Computed values

Q: What does r2SCAN+rVV10//rev-vdW-DF2 give for the fragmentation of cyclo[CH(SiCl)CHCHCHCH] into cyclopentadienyl and SiCl (all species adsorbed) on the Si-terminated (10-11) plane of MoSi2 in its hexagonal phase (remark: not checked against measurements)?
A: The reaction energy (each species adsorbed separately) is 0.38 eV.

Task: estimate the r2SCAN+rVV10 result for the reaction C4H9S* + H2 → BuSH + H* at a full inhibitor layer of butanethiol (bound by BuSH + OH* → C4H9S* + H2O; 3.0 per nm²) on monoclinic ZrO2(-111), hydroxylated (4.5 bridging OH per nm²) (supercell area of 1.33 nm²) (remark: this method missed its lab check on layers' densities and losses; the reference surface relaxed to a lower form; the surface rearranged as it relaxed).
Answer: reaction energy (from the separated reactants to the adsorbed products) 0.74 eV, reaction energy (from the separated reactants to the separated products) 1.93 eV and desorption energy of the gaseous product 1.19 eV

Q: What does rev-vdW-DF2//r2SCAN+rVV10 give for the reaction Et2S → C4H9S* + H* (by C-H scission; Et2S = diethyl sulfide) on W(110) (clean surface) (supercell area of 1.13 nm²) (remark: not checked against measurements)?
A: The reaction energy (from the separated reactants to the adsorbed products, with the surface annealed) is -2.73 eV.

Task: estimate the ωB97M-V//r2SCAN+rVV10 result for the reaction N-H* + Ru(chd)(CO)3 → N-Ru(CO)3(chd·H)* (with further changes of bonds; Ru(chd)(CO)3 = tricarbonyl(1,3-cyclohexadiene)ruthenium) on AlN(0001) with 3/4 ML NH2 and 1/4 ML NH3 on the top-layer Al atoms (supercell area of 1.00 nm²) (remark: not checked against measurements; includes a surface proton's move; other bonds change too; the polar slab has an unscreened field).
Answer: reaction energy (from the separated reactants to the adsorbed products) 1.42 eV

Q: What does rev-vdW-DF2//r2SCAN+rVV10 give for the reaction O-[C6H11]* + Hf(NMe2)4 → O-Hf(NMe2)3* + [C6H11]NMe2 (Hf(NMe2)4 = tetrakis(dimethylamido)hafnium) at a full inhibitor layer of 3-hexyne (bound by hexyne + H* → C6H11*; 2.5 per nm²) on amorphous HfO2 with 6.7×10¹⁴ OH/cm² (supercell area of 1.19 nm²) (remark: not checked against measurements; one patch of a glass that a learned potential made; the separated products may be too high)?
A: The reaction energy (from the separated reactants to the separated products) is -0.51 eV.

Q: What does rev-vdW-DF2//r2SCAN+rVV10 give for the reaction [C6H6N]* + MoCl5 → Cl* + [C6H6N]MoCl4 at a full inhibitor layer of aniline (bound by aniline + OH* → C6H6N* + H2O; 2.7 per nm²) on amorphous TiO2 with 4.1 OH per nm² (1.46 nm² cell) (remark: not checked against measurements; one patch of a glass that a learned potential made)?
A: The reaction energy (from the separated reactants to the separated products) is -0.62 eV.

Q: What does optB88-vdW//r2SCAN+rVV10 give for the reaction [C4H7O2]* + HfCl4 → Cl* + [C4H7O2]HfCl3* at a full inhibitor layer of butanoic acid (bound by nPrCOOH → C4H7O2* + ½ H2; 6.3 per nm²), less one molecule per cell, on bare Ru(0001) (1.57 nm² cell) (remark: not checked against measurements)?
A: The reaction energy (from the separated reactants to the adsorbed products) is 0.21 eV.

Q: What does RPBE//rev-vdW-DF2 give for the reaction Cu(iPr-amd)* → Cu* + iPr-amd* on Al-terminated θ-CuAl2(001) (iPr-amd: N,N'-diisopropylacetamidinate) (remark: this method puts whole depositions too far uphill; the surface itself rearranges)?
A: The reaction energy (each species adsorbed separately) is 0.02 eV.

Q: What does r2SCAN+rVV10//rev-vdW-DF2 give for the reaction NH2NH* → NHNH* + H* on N-terminated ε-TaN(10-11) (remark: not checked against measurements)?
A: The reaction energy (each species adsorbed separately) is -1.73 eV.

Q: What does optB88-vdW//rev-vdW-DF2 give for the surface reaction CH3C(CH2)CH3(ads) + O(ads) → CH3C(CH2)CH2(ads) + OH(ads) on Mo(111) (remark: not checked against measurements)?
A: The reaction energy (each species adsorbed separately) is 0.20 eV.

Q: What does r2SCAN+rVV10 give for the reaction Ru(dmbd)(CO)3 → Ru(dmbd)(CO)2* + CO (Ru(dmbd)(CO)3 = tricarbonyl(2,3-dimethylbutadiene)ruthenium) at a full inhibitor layer of butanal (bound by butanal → C4H8O*; 0.9 per nm²) on amorphous Si3N4 with 4.3 NH2 and 4.3 NH per nm² (1.16 nm² cell) (remark: not checked against measurements; a spectator ligand has slipped on or left its metal; its edge-sharing tetrahedra may be unusually reactive; one patch of a glass that a learned potential made; the slab has a lower form)?
A: The reaction energy (from the separated reactants to the separated products) is 1.41 eV.

Task: estimate the RPBE//r2SCAN+rVV10 result for the reaction O-InMe2* + H → O-InMe(CH2)* + H2 (hydrogen abstraction by a radical; following O-H* + InMe3 → O-InMe2* + CH4; the grafted In is bonded to one O and one OH of the surface) on (101)-oriented alpha-cristobalite SiO2 with a silanol number of 4.9 OH/nm2 (all single silanols) (simulation cell of area 1.63 nm²) (remark: not checked against measurements).
Answer: reaction energy (from the separated reactants to the separated products) -0.08 eV, reaction energy (from the separated reactants to the adsorbed products, before desorption) -0.05 eV and desorption energy of the gaseous product -0.03 eV

Task: estimate the rev-vdW-DF2 result for surface decomposition of CH2C(CH2)N* to CH2C(CH)N* + H* on the Si termination of TaSi2(10-12) (remark: not checked against measurements).
Answer: reaction energy (each species adsorbed separately) 0.00 eV

Q: What does r2SCAN+rVV10//rev-vdW-DF2 give for the reaction Al(CH3CH(CH2)CH3)2* → Al(CH3CH(CH2)CH3)* + CH3CH(CH2)CH3* on Al-terminated Al3Ti(110) (remark: this method puts whole depositions too far uphill)?
A: The reaction energy (each species adsorbed separately) is 0.01 eV.

Task: estimate the HSE06-D3(BJ)//r2SCAN+rVV10 result for the reaction H* + H* → H2(g) (recombinative desorption) at an atom of a step's edge and the lower terrace's nearest (C-H and Si-H) on hydrogen-terminated 4H-SiC (0001) with bilayer-height steps (surface supercell of 2.62 nm²) (remark: not checked against measurements).
Answer: reaction energy (to the separated products) 3.91 eV, reaction energy (to the adsorbed products, before desorption) 3.83 eV and desorption energy of the gaseous product 0.08 eV

Task: estimate the optB88-vdW//rev-vdW-DF2 result for the reaction C2H5* → CH3CH* + H* on Rh(211) (remark: not checked against measurements).
Answer: reaction energy (each species adsorbed separately) -0.19 eV

Q: What does r2SCAN+rVV10 give for the etch step *AlBr + *Br → AlBr2(g) (the Al is an adatom, and takes Br from the terrace) on NiAl(110) with 4.3 Br per nm² on its terrace (0.92 nm² cell) (remark: not checked against measurements; the open-shell product is less sure)?
A: The reaction energy (to the separated products) is 3.16 eV, the desorption energy of the gaseous product is 3.38 eV and the desorption energy of the gaseous product (from its lowest adsorbed form found) is 3.50 eV.

Task: estimate the ωB97M-V//r2SCAN+rVV10 result for the reaction SiH2(g) + H* → SiH3* (insertion in a surface bond) at a surface Si atom on H-covered Si0.75Ge0.25(001) 2×1 surface, epitaxially strained by −1.0% to match Si (surface supercell of 2.36 nm²) (remark: not checked against measurements; a structure isn't fully relaxed; one random arrangement of the alloy).
Answer: reaction energy (from the separated reactants to the product) -2.68 eV

Q: What does RPBE//rev-vdW-DF2 give for the reaction CH2OH* → HCHO* + H* on Si-terminated tetragonal WSi2(112) (remark: not checked against measurements)?
A: The reaction energy (each species adsorbed separately) is -0.51 eV.

Task: estimate the RPBE//rev-vdW-DF2 result for the reaction dmbd* → CH3C(CH2)C(CH2)CH2* + H* on Al-terminated RuAl(100) (dmbd: 2,3-dimethylbutadiene) (remark: not checked against measurements).
Answer: reaction energy (each species adsorbed separately) 0.35 eV

Task: estimate the rev-vdW-DF2 result for the reaction Mo(NH)F* + H* → Mo(NH)* + HF* on Mo/N-terminated β-Mo2N(001) (remark: this method puts whole depositions too far uphill; the program warned about an electronic state).
Answer: reaction energy (each species adsorbed separately) 2.51 eV

Task: estimate the r2SCAN+rVV10 result for the reaction [C2H6N]* + Ru(dmbd)(CO)3 → [C2H6N]Ru(dmbd)(CO)2* + CO (Ru(dmbd)(CO)3 = tricarbonyl(2,3-dimethylbutadiene)ruthenium) at a full inhibitor layer of bis(dimethylamino)dimethylsilane (bound by SiMe2(NMe2)2 → SiC4H12N* + C2H6N*; 1.1 per nm²) on clean TiN(100) (supercell area of 1.78 nm²) (remark: not checked against measurements).
Answer: reaction energy (from the separated reactants to the separated products) 0.65 eV

Q: What does RPBE//rev-vdW-DF2 give for SiCl2(CH3)2* dissociation to SiCl(CH3)2* + Cl* at the (111) surface of iridium (remark: not checked against measurements)?
A: The reaction energy (each species adsorbed separately) is -0.60 eV.

Task: estimate the r2SCAN+rVV10//rev-vdW-DF2 result for the reaction CH3CH2C* → CH3CHC* + H* on Al-terminated Al3Ta(110) (remark: not checked against measurements).
Answer: reaction energy (each species adsorbed separately) 0.44 eV